[HSE] ordered NaBr₀.₅Cl₀.₅ in #166: theoretical E_gap = 5.60 eV